{"compound": "As4 Au2 La3", "system": "(010)-oriented film, thickness: approx. 8 Å, indexing: ordered cell, substitution: P for outermost As", "method": "DFT (PBEsol)", "mean distance to the nearest neighbour [Å]": 2.615, "height between the outermost atoms [Å]": 6.389, "distance from a replaced site to the nearest atom of the rest of the film [Å]": 2.438}